## CaIn2P2 (space group P63/mmc), (10-10) surface, ending in In (out of InP) over P (out of InP) and Ca
r2SCAN meta-GGA results
surface energy: 0.76 J/m2

## Cs3NaMo2O8(11-20) slab (space group P-3m1, no. 164), 2 O termination above Cs3NaMo2O4
r2SCAN meta-GGA results
surface energy: 0.23 J/m2

## La6NiGa2(10-10) slab (space group P-62m, no. 189), half a layer of La2Ni termination above La
r2SCAN meta-GGA results
surface energy: 0.88 J/m2

## dysprosium hexacyanocobaltate (DyCo(CN)6) (space group P6_3/mmc, no. 194), (11-20) slab, 2 C termination above 2 N and DyCoC2N2
r2SCAN meta-GGA results
surface energy: 0.79 J/m2

## ScRhAu2 (space group P4/mmm), (001) surface, ending in half a plane of Au over ScRh
r2SCAN meta-GGA results
surface energy: 1.68 J/m2

## Ba3Lu4O9(10-11) slab (space group R32, no. 155), 2 O termination above Ba
r2SCAN meta-GGA results
surface energy: 1.38 J/m2

## rock-salt AgF (space group Fm-3m), (311) surface, ending in half a plane of Ag over F
r2SCAN meta-GGA results
surface energy: 0.42 J/m2

## NiAs-type IrSb(0001) slab, half a layer of Sb termination above Ir
r2SCAN meta-GGA results
surface energy: 1.69 J/m2

## Cu7Si(110) slab (space group Fm-3m, no. 225), half a layer of Cu termination above Cu3Si
r2SCAN meta-GGA results
surface energy: 1.72 J/m2

## Cu (space group R-3m), (0001) surface, ending in Cu over Cu
r2SCAN meta-GGA results
surface energy: 1.55 J/m2
measured: Cu (Fm-3m): mean surface energy 1.725 J/m²

## MgPd5As (space group P4/mmm), (001) surface, ending in half a plane of As over 2 Pd
r2SCAN meta-GGA results
surface energy: 1.39 J/m2

## Sc4BBi2(001) slab (space group I4/mmm, no. 139), Sc termination above Bi
r2SCAN meta-GGA results
surface energy: 0.53 J/m2